DFT results

Calculations on Rh₂ScYbTe₂ in P4̄m2, No. 115 with DFT (PBEsol) yield a V/N of 21.0 A^3/atom.